monoclinic Sn5Ge3P8 (Cm, No. 8) by rev-vdW-DF2 → excess enthalpy over a mechanical mixture of R-3m GeP and R-3m SnP 21.38 meV per atom